Crystal; Space group; Functional; Remark; Result
ZnSnSCl2; Cmcm, No. 63; r²SCAN+rVV10; -; "D_calc 4.267 g/cm^3; mean distance to the closest neighbouring atom 2.512 angstrom; unit cell dimension a 3.803 angstrom; c lattice constant 9.119 angstrom; mean interatomic distance between zinc and its 6 nearest neighbouring atoms 2.513 angstrom"
Ba2Si3; Cmcm; r2SCAN; -; "D_calc 4.345 g/cm^3; mean distance to the closest neighbouring atom 2.818 angstrom; unit cell dimension a 5.114 angstrom; unit-cell edge length b 26.24 angstrom; c lattice constant 4.088 angstrom; mean interatomic distance between barium and its 7 nearest neighbouring atoms 3.463 angstrom"
CsRbMn2Br6; P-6m2, No. 187; r2SCAN; not the ground state; "D_calc 4.115 g/cm^3; mean distance to the closest neighbouring atom 2.910 angstrom; unit cell dimension a 7.607 angstrom; c lattice constant 6.504 angstrom; mean interatomic distance between cesium and its 12 nearest neighbouring atoms 3.881 angstrom; mean interatomic distance between rubidium and its 12 nearest neighbouring atoms 3.879 angstrom"
Cu2Pd4AuSn; Amm2, No. 38; r2SCAN; -; "D_calc 11.97 g/cm^3; mean distance to the closest neighbouring atom 2.685 angstrom; unit cell dimension a 4.512 angstrom; unit-cell edge length b 5.749 angstrom; c lattice constant 9.289 angstrom; mean interatomic distance between copper and its 12 nearest neighbouring atoms 2.773 angstrom"